Calculated properties

* clean (2×1)-reconstructed Si0.5Ge0.5(001) under −2.0% epitaxial strain, matched to Si, reaction SiH2Cl2(g) → SiHCl2* + H* (dissociative adsorption) at the two atoms of one dimer (bare Si and bare Si), 2.36 nm² supercell: transition-state theory on rev-vdW-DF2//r²SCAN+rVV10 (remark: r2SCAN+rVV10 missed its lab check on barriers; one random arrangement of the alloy) log10 of the rate constant in s⁻¹ from the adsorbed state at 800 °C 10.2, log10 of the rate constant in s⁻¹ from the adsorbed state at 1000 °C 10.5